DFT results

According to RPBE on r2SCAN+rVV10 geometries, a shorted capacitor of polar (Pca21) Hf0.5Zr0.5O2 (111) between Ru(0001) electrodes (6 cation planes thick, ordered alloy, hcp Ru strained to fit the film, abrupt single-domain model, polarization counted from cubic fluorite, with 1/2 N added for each outermost cation at its top interface, polarized away from the top interface) (remark: not checked against measurements; includes any change in the interface's reconstruction) has an uncorrected E_form relative to the stoichiometric interface, with the nitrogen chemical potential set by N2 at 0 K of 0.10 eV per N added.